DFT results

r2SCAN+rVV10 predicts that the etch step (*O)2SiF2 + HF(g) + MeOH(g) → (*O)SiF3 + *OH + CH3OH(g) (HF breaking the Si-O back bond, with MeOH as the proton's relay; once the site has reacted with 1 HF) on OH-terminated amorphous SiO2 (4.1 OH nm⁻²) (site: Si, initial bonds: F 1.57 Å, F 1.58 Å, O 1.60 Å, O 1.61 Å, bond broken: 1.61 Å, cell area: 1.45 nm²) (remark: one patch of a glass that a learned potential made; one site of one small amorphous model; the surface is metastable, as it has a lower form) has a new Si-F bond length in the product of 1.58 Å and a new O-H bond length in the product of 0.97 Å.

r2SCAN+rVV10 gives the etch step (*Si)3Si(CH3) + HF(g) → (*Si)2SiF(CH3) + *SiH (HF breaking the Si-Si back bond) on CH3-terminated Si(111) (one CH3 per top-layer Si) (in-plane cell area of 1.15 nm²) a new Si-F bond length in the product of 1.65 Å and a new Si-H bond length in the product of 1.50 Å.

r2SCAN+rVV10 gives the etch step (*N)3Si(NH2) + HF(g) + H2O(g) → (*N)3SiF + H2O(g) + NH3(g) (HF replacing NH2, with H2O as the proton's relay) on amorphous Si3N4 functionalized with NH2 (4.3/nm²) and NH (4.3/nm²) (scission of the 1.73 Å bond at the Si with starting Si-N bonds of 1.73, 1.73, 1.79 and 1.79 Å, in-plane cell area 1.16 nm²) (remark: its edge-sharing tetrahedra may be unusually reactive; one patch of a glass that a learned potential made; one site of one small amorphous model; the surface is metastable, as it has a lower form) a new Si-F bond length in the product of 1.60 Å.

r2SCAN+rVV10 predicts that the etch step (*Ge)2SiF2 + HF(g) → (*Ge)SiF3 + *GeH (HF breaking the Si-Ge back bond; once the site has reacted with 1 HF) on Si0.5Ge0.5(100)-(2×1), with one H on each dimer atom (Si site with initial d(Si–F) = 1.60, 1.60 Å and d(Si–Ge) = 2.37, 2.37 Å, 1.22 nm² supercell) (remark: one random arrangement of the alloy) has a new Si–F bond length in the product of 1.58 Å and a new Ge–H bond length in the product of 1.54 Å.